beta-Si3N4 (P63/m), P_Si–B_Si, charge -1, spin 1/2, about C1 symmetry, nucleus: N with 1 P at 1.71 Å and 2 Si at 1.74 to 1.75 Å, 1.71 Å from the atom with the most spin by DD-PBE0 on HSE06 geometries (remark: this charge is never the stable one) => ¹⁴N isotropic hyperfine coupling constant 49.0 MHz, dipolar hyperfine coupling T of ¹⁴N (A∥ = A_iso + 2T) 2.10 MHz, ¹⁴N nuclear quadrupole coupling constant -2.87 MHz, net unpaired spin inside the atomic Voronoi polyhedron 0.071 electrons
alpha-quartz SiO2 (P3221), interstitial C, charge +1, spin 1/2, about C1 symmetry, nucleus: O with 2 Si at 1.58 to 1.63 Å, 3.67 Å from the atom with the most spin by HSE (remark: a lower, rearranged state exists) => ¹⁷O isotropic hyperfine coupling constant -13.6 MHz, ¹⁷O axial hyperfine parameter b with A∥ = a + 2b -3.31 MHz, eQV_zz/h at the ¹⁷O nucleus -4.80 MHz, electric field gradient asymmetry parameter 0.24, net unpaired spin inside the atomic Voronoi polyhedron 0.017 electrons, l = 0 projected spin population in the atom's PAW sphere 0.002 electrons